First-principles data

We ran r2SCAN+rVV10 on Cd5P2I4 (010) (Cm) and found that its surface energy is 0.3 J/m².
We ran DFT-r2SCAN on ZnGa2GeN4 (I-42m) (temperature: 300, grain: 20) and found that its lattice thermal conductivity along c at 300 K by the Boltzmann equation in r2SCAN is 91.95 W/(m K).
We ran r2SCAN, averaged at 300 K, over all directions on GaAlO3 (R3c) and found that its mean hole mass is 2.06 mₑ.
We ran DFT-r2SCAN on Zr6Ta2O17 (Ima2) and found that its bulk modulus is 207 GPa.
When HfTi2Mo (F-43m) is calculated with DFT-PBEsol, the energy of formation is 0.1 eV per atom.
We ran r2SCAN+rVV10 on 1T-SiTe2 and found that its bulk modulus is 33 GPa.
We ran DFT-r2SCAN on Ta3Mo4Sb (R3) and found that its volume is 17 Å³ per atom.
When YBiO4 (P2/c) is calculated with DFT-r2SCAN, the net moment is 0.0 μB per atom.
We ran r2SCAN, for one domain at 0 K on ordered Ge0.5Si0.5O2 (I-4) and found that its size of the longitudinal piezoelectric coefficient d along c is 0.0 pC/N.
We ran derived from displacements and Berry phases for the dielectric response (r2SCAN+U) on Na6Cu3Ti2GeO12 (P-1) and found that its lowest polar vibration is 142 cm⁻¹.
When Ba5PdHf4O14 (P4/m) is calculated with r2SCAN+rVV10, the energy of formation is -3.4 eV per atom.
We ran r2SCAN+rVV10 on YCrB4 (211) (Pbam) and found that its surface energy is 2.8 J/m².
We ran DFT-HSE06 on Mo3Si4As4Se2S6 (Cm) and found that its computed least direct gap is 1.56 eV.
When Ac2Te3S2 (Cmcm) (wavelength: 633, thickness: 10) is calculated with DFT-r2SCAN, the least plasma energy over polarisations is 0.01 eV, the ratio of the second-greatest to the greatest of the three principal plasma energies is 0.99, the reflectance at 633 nm is 67 %, the plasmonic quality −ε1/ε2 at 633 nm is 2.24, the lightness L* is 83 and the redness a* is -6.
When BaSr3Zn4Sn19 (R3m) is calculated with r2SCAN+rVV10, the net moment is 0.0 μB per atom.
When CsHgScSe3 (P21/m) is calculated with HSEsol (remark: without LO-TO splitting), the top optical phonon is 266 cm⁻¹.
We ran DFT-r2SCAN on AlSi8As (R3m) and found that its bulk modulus is 91 GPa.
When Sc2V11Ni3 (P4/mmm) is calculated with DFT-r2SCAN, the volume is 14 Å³ per atom.
When YSc6Se8 (Immm) is calculated with DFT-r2SCAN, the density is 4.97 g/cm³, the energy above competing phases is 16 meV/atom, the cohesive energy is 5.16 eV/atom and the states at Fermi level is 0.48 per eV per atom.
When TaZn2 (Fd-3m) (spin-orbit: if heavy) is calculated with Ziman's formula (on r2SCAN's electron-phonon coupling, with PBEsol's spin-orbit correction), the rise of the phonon-limited resistivity with temperature at 300 K in r2SCAN, with any correction for spin-orbit coupling is 0.359 % per K.
We ran r2SCAN+rVV10 on As2S3 (P21) and found that its density is 3.27 g/cm³, its energy above competing phases is 11 meV/atom and its cohesive energy is 3.23 eV/atom. As measured, As2S3 (orpiment, P21/c) has a density of 3.49 g/cm³ (specific gravity). As measured, As2S3 (phase not stated) has a cohesive energy of 3.32 eV per atom (heats of formation).
When Ac2Zr2TaNbO12 (P2) is calculated with PBE0, the energy of formation is -3.4 eV per atom.
When ZrW2O8 (P213) is calculated with DFT-r2SCAN, the energy of formation is -2.7 eV per atom.
We ran DFT-r2SCAN on Cu5Zn3Al3 (P3m1) and found that its root-mean-square Fermi velocity is 10.71 10⁵ m/s, its plasma frequency along a is 7.64 eV, its plasma frequency along b is 7.64 eV and its plasma frequency along c is 5.07 eV.
We ran DFT-r2SCAN on LiAl3P2S2 (P-4m2) and found that its volume is 20 Å³ per atom.
When Hf3Ta4Mo4Re (R3m) is calculated with DFT-r2SCAN, the energy of formation is -0.2 eV per atom.
We ran DFT-r2SCAN on Zr2GaN (P63/mmc) and found that its root-mean-square Fermi velocity is 5.36 10⁵ m/s, its plasma frequency along a is 4.16 eV, its plasma frequency along b is 4.16 eV and its plasma frequency along c is 3.42 eV.
When CuAu3Ga2Al2Te8 (P2/m) is calculated with DFT-r2SCAN, the density is 6.35 g/cm³, the energy above competing phases is 37 meV/atom and the cohesive energy is 3.14 eV/atom.
When NiZnAl4 (P4/mmm) is calculated with DFT-r2SCAN, the volume is 14 Å³ per atom.
We ran DFT-r2SCAN on LiCa2Pd6 (Fm-3m) and found that its net moment is 0.0 μB per atom.
When Ba6O5 (P4/mmm) is calculated with r2SCAN+rVV10, the volume is 23 Å³ per atom.
When NaCu2AsSe4 (101) (I-42m) is calculated with DFT-r2SCAN (remark: may be polar), the surface energy is 0.3 J/m².